1. halite-structure MgO with 2 Ti plus 4 Li on the Mg sublattice, 16 formula units per cell, lowest-energy arrangement identified, zero stress, space group C2/m: r2SCAN+rVV10 (remark: not checked against measurements) theoretical E_gap 3.62 eV
2. monoclinic (P21/c) ZrO2 with Se on 3.12% of the anion sites, stress-free, Zr32O62Se2 cell: r2SCAN+rVV10 (remark: not checked against measurements) theoretical E_gap (counting any defect levels) 2.91 eV